RbLaHf2S6 (P4/mmm) by DFT-PBEsol → calculated band-gap energy 0.3 eV